crystal; symmetry; method; lowest optical phonon at the zone centre (negative if imaginary) [cm⁻¹]
hexagonal Hf2TiAl3; P63/mmc; GGA-PBEsol; 72.50
trigonal PdNiSn2; P-3m1; MACE-MPA-0 (machine-learned potential); 119.3